With r2SCAN+rVV10, we obtain for the reaction Zn-O + H2 → Zn-H + H-O of one molecule with one Zn-O bond in vitreous InGaZnO4 (at one 2.05 Å bond picked as typical, with the attacked Zn bonded to 5 O, and the leaving O to 2 In and 2 Zn at angles of 94°, 101° and 118° to the bond, in the product) (remark: a learned potential made the glass; other bonds change too; reducing the cations instead may be far more favourable) a Bader charge of the attacked Zn of 1.22 e, a Bader charge of the leaving O of -1.30 e, a Bader charge of the molecule's attacking H of -0.40 e and a Bader charge of the transferred H of 0.63 e.